Computed values

We ran PBEsol on NbSb₂ [#12] and found that its electronic density of states near the Fermi level (within about 0.4 eV) is 0.251 states/eV per atom.
We ran PBEsol on ZrScRu6C2 [P4/mmm] (2 + 2 superlattice) and found that its electronic density of states near the Fermi level (within about 0.4 eV) is 0.470 states/eV per atom.
We ran PBE+rVV10L on NbSSe [#187] (remark: doubtful) and found that its electronic density of states near the Fermi level (within about 0.4 eV) is 0.690 states/eV per atom.
We ran r2SCAN+rVV10 on Sn₄CuAgNiCo [#6] (m/n superlattice, m = 2, n = 2) (remark: doubtful: the k-mesh, or the interpolation on it, may be too coarse) and found that its electronic density of states near the Fermi level (within about 0.4 eV) is 0.471 states/eV per atom.
We ran vdW-DF-cx on ZrHfCN [#156] and found that its electronic density of states near the Fermi level (within about 0.4 eV) is 0.322 states/eV per atom.
When WVSi₂C₄ [#156] (m/n superlattice, m = 1, n = 1) is calculated with vdW-DF-cx, the electronic density of states near the Fermi level (within about 0.4 eV) is 0.470 states/eV per atom.
We ran LDA on InMn₃C [#221] and found that its electronic density of states near the Fermi level (within about 0.4 eV) is 0.980 states/eV per atom, its near-EF spin polarization is -20.28 % and its highest spin moment of any atom is 1.301 μB.
When HfTiV2C2N2 [P4/mmm] (1 + 1 superlattice) is calculated with PBEsol, the electronic density of states near the Fermi level (within about 0.4 eV) is 0.559 states/eV per atom.
When HfNbCN [P3m1] is calculated with AM05, the electronic density of states near the Fermi level (within about 0.4 eV) is 0.199 states/eV per atom.
When Zr₂N [#136] is calculated with r2SCAN+rVV10, the electronic density of states near the Fermi level (within about 0.4 eV) is 0.447 states/eV per atom.
When Sn₂WZrS₈ [#12] is calculated with revPBE, the electronic density of states near the Fermi level (within about 0.4 eV) is 0.377 states/eV per atom.
When LaThZn4 [Pmmm] (1 + 1 superlattice) is calculated with PBEsol, the electronic density of states near the Fermi level (within about 0.4 eV) is 0.843 states/eV per atom.
We ran PBE+D3(BJ) on TiSeS [#164] (m/n superlattice, m = 2, n = 2) (remark: doubtful) and found that its electronic density of states near the Fermi level (within about 0.4 eV) is 0.295 states/eV per atom.
When RuMo₂TiCN [#44] (m/n superlattice, m = 1, n = 1) is calculated with r²SCAN, the electronic density of states near the Fermi level (within about 0.4 eV) is 0.513 states/eV per atom.
When Co₃Si₂ [#187] is calculated with r2SCAN+rVV10, the electronic density of states near the Fermi level (within about 0.4 eV) is 0.648 states/eV per atom, the near-EF spin polarization is -31.42 % and the highest spin moment of any atom is 1.060 μB.
When MoNbSSe₃ [#25] is calculated with LDA, the electronic density of states near the Fermi level (within about 0.4 eV) is 0.462 states/eV per atom.